DFT results

formula; symmetry; case; method; remark; substitution energy [eV]
ZnMnSiO5; P-1; Ta substituting for Mn (site 1 of 2), 1 in 4; vdW-DF2; "not the ground state; doubtful: it includes the strain energy of another functional's geometry"; -4.52
Au₄InBiSb₂; I4/mmm; Ag on the Bi site (Ag_Bi), 1 in 4; PET-OMAD-S (machine-learned potential); -; 0.41
AlN; R3m; C on the N site (C_N) (site 2 of 5), 1 in 35; PET-OMat-S (machine-learned potential); -; 4.32
Zn₃Ga₂Ge₃N₈; P-4; P on the N site (P_N) (next to 1 Ga, 2 Ge and 1 Zn), 1 in 16; r2SCAN+rVV10; doubtful: it includes the strain energy of another functional's geometry; 2.14
ZrTi₂Pt₃Si₃; P3m1; Ga on the Si site (Ga_Si) (site 1 of 3), 1 in 12; DFT-PBEsol; -; 0.93
Pd2InSb; P-6m2; Mg substituting for In, 1 in 8; r2SCAN+SOC; doubtful: it includes the strain energy of another functional's geometry; 0.02
Tl₂AlF₅; Cmcm; In on the Tl site (In_Tl), 1 in 8; DFT-PBEsol; -; 0.39
PdAu₂Cu₄Sn₅; P3m1; Ni on the Cu site (Ni_Cu) (site 1 of 4), 1 in 12; DFT-PBEsol; doubtful; -0.55
In₅Ga₂P₅As₂; Imm2; Te on the As site (Te_As) (next to 4 In), 1 in 4; PBEsol+D3(BJ); doubtful: it includes the strain energy of another functional's geometry; 0.92
Mg6Pd2Cu; P-3m1; Fe substituting for Cu, 1 in 4; DFT-PBEsol; -; 1.41
La₆AuGa; C2/m; Zn on the Ga site (Zn_Ga), 1 in 4; DFT-r2SCAN; doubtful: the cells may differ in a second way, such as a distortion that only some of them made, so their differences needn't come from the stated change; 0.71
HfNbRh6; P-6m2; Au substituting for Rh (site 2 of 2), 1 in 18; MACE-MPA-0 (machine-learned potential); -; 0.50